{"formula": "Ge2PBr", "sg": "Pmn21", "case": "sheet, 2 layers", "xc": "r²SCAN", "electron affinity (EA) [eV]": 4.32}